## bare TiN(100), dicarbonyl(methylcyclopentadienyl)(nitrosyl)molybdenum adsorbed on a full inhibitor layer of aniline (bound by aniline → C6H6N* + ½ H2; 4.5 per nm²), less one molecule per cell,, 1.78 nm² cell, gas at 10 Pa
transition-state theory on rev-vdW-DF2//r²SCAN+rVV10 results
remark: not checked against measurements; its electronic state is in doubt; with estimated vibrations
lg θ_eq for molecular adsorption at 250 °C, with no reactions considered: -8.5

## a-HfO2 slab with 6.7 surface OH per nm², reaction [C3H7O]* + HfCl4 → Cl* + [C3H7O]HfCl3 at a full inhibitor layer of isopropanol (bound by iPrOH + OH* → C3H7O* + H2O; 5.0 per nm²), 1.19 nm² supercell, gas pressure 10 Pa
transition-state theory on ωB97M-V//r²SCAN+rVV10 results
remark: not checked against measurements; from a constrained structure, not a true saddle; one patch of a glass that a learned potential made; other bonds change too; the top may be a constrained point on the way into the layer; with estimated vibrations
log10 of the net turnover frequency in s⁻¹ at 150 °C, neglecting competing reactions: -5.2
log10 of the net turnover frequency in s⁻¹ at 250 °C, neglecting competing reactions: -4.4
log10 of the net turnover frequency in s⁻¹ at 350 °C, neglecting competing reactions: -3.8

## α-cristobalite SiO2(101) with 4.9 NH2 per nm², reaction N-H* + Hf(MeCp)2Me(OMe) → N-Hf(MeCp)2Me* + MeOH (Hf(MeCp)2Me(OMe) = methoxo(methyl)bis(methylcyclopentadienyl)hafnium), 1.63 nm² cell
rev-vdW-DF2//r²SCAN+rVV10 results
remark: not checked against measurements; the slab has a lower form; the surface is metastable, as it has a lower form
net reaction energy with reactants and products at infinite separation: 0.32 eV

## bare (110) face of tungsten, reaction Mo(CO)6 → Mo(CO)5* + CO* at a full inhibitor layer of trimethoxy(phenyl)silane (bound by SiPh(OMe)3 → SiC9H13O3* + ½ H2; 1.3 per nm²), less one molecule per cell,, 1.48 nm² supercell, gas pressure 10 Pa
transition-state theory on optB88-vdW//r²SCAN+rVV10 results
remark: not checked against measurements; an upper limit; with estimated vibrations
log10 of the net turnover frequency in s⁻¹ at 150 °C, neglecting competing reactions: 4.2
log10 of the net turnover frequency in s⁻¹ at 250 °C, neglecting competing reactions: 4.2
log10 of the net turnover frequency in s⁻¹ at 350 °C, neglecting competing reactions: 4.1